Calculated properties

With DFT-HSE06, we obtain for Cs8NiPt3As8 (C2/m) an atomic volume of 34.3 Å^3/atom. Calculations on MgNiAl6Nb2V6O32 (R3, rhombohedral) with r2SCAN+rVV10 yield an atomic volume of 12.0 Å^3/atom. With DFT-r2SCAN, we obtain for the ZrGaGe2 (131) surface (Cmcm, orthorhombic) a surface energy per unit area of 1.15 J m-2. Calculations on the CaSn2As2 (0001) surface (R-3m, rhombohedral) with r2SCAN+rVV10 yield an ionization energy of 3.77 eV.